First-principles data

crystal; system; theory; remark; A_iso(¹⁷⁷Hf) [MHz]; ¹⁷⁷Hf anisotropic hyperfine parameter b (A∥ = a + 2b) [MHz]
ferroelectric orthorhombic hafnium(IV) oxide; carbon replacing oxygen next to nitrogen replacing oxygen, charge 0, spin 1/2, on the O site with 4 Hf at a mean 2.18 Å and the O site with 4 Hf at a mean 2.18 Å, about C1 symmetry, nucleus: Hf with 6 O at 2.07 to 2.22 Å and 1 C at 2.37 Å, 2.37 Å from the atom with the most spin; DD-PBE0 on HSE06 geometries; "the electron may be partly the host's own; the isotropic part lacks core polarization"; 71.5; 5.97